crystal	space group	case	method	result
Sc₅CoNi₄	#123	(110) surface plane, 6.6 Å thin film	HISS	electronic DOS in a window of about ±0.2 eV centered on the Fermi energy 0.332 states/eV per atom; spin polarization near the Fermi level 12.36 %; maximum spin magnetic moment on a single atom 1.653 Bohr magnetons
Hf₂Zr₇	#189	(101̄0) surface plane, 7.5 Å thin film	HSE12s	electronic DOS in a window of about ±0.2 eV centered on the Fermi energy 1.382 states/eV per atom